Calculated properties

Q: What does DFT-LDA give for C4H6N4O3S2 (P-1, no. 2) (at 1 GPa)?
A: The theoretical direct band gap is 3.378 eV.

Q: What does mTASK give for sodium monoxide (Na2O) (Pnma, no. 62)?
A: The theoretical direct band gap is 5.647 eV.

Q: What does HSE06@PBE give for In2AlN3 (Cm, no. 8)?
A: The theoretical direct band gap is 1.581 eV.

Q: What does evGW@r2SCAN give for rorisite (CaFCl) (P4/nmm, no. 129)?
A: The theoretical direct band gap is 10.25 eV.

Task: estimate the HISS result for Ti2N2S (Cmc21, no. 36) (-2% uniaxial strain along [001]).
Answer: theoretical direct band gap 2.536 eV

Task: estimate the hybrid DFT (HSE06) result for GaAl4As4Sb (Imm2) (+0.75% biaxial strain in the (001) plane).
Answer: theoretical direct band gap 1.632 eV, E_strained − E_unstrained 0.984 meV per atom and average in-plane stress (tensile positive) 0.729 GPa

Task: estimate the DFT (PBEsol) result for Ba2ZnBi2 (Ibam, no. 72) (remark: doubtful: the gap is so narrow that the bands may be crossed or inverted).
Answer: theoretical direct band gap 0.311 eV

Q: What does HISS give for COTe (R3m, no. 160)?
A: The theoretical direct band gap is 4.427 eV and the harmonic average of the effective mass of holes over crystal directions is 1.613 m_e.